Compound & Space group & Case & Theory & Result \\
\hline
hexagonal AlGa$_3$Se$_4$ & P6$_3$mc & $\mathrm{V_{Ga}}^{×}$ defect (site 2 of 3), 48 atoms per supercell & r2SCAN+D3(BJ) & theoretical widest gap in the density of states around E$_F$ 0.564 eV; theoretical E$_{gap}$ (HOMO-LUMO) 0.000 eV \\
TiAlN2 & I-42d & neutral Al vacancy, 32-atom cell & HSE06 & mean density of states in a window of roughly ±0.4 eV centred on E$_F$ 0.311 states/eV per atom \\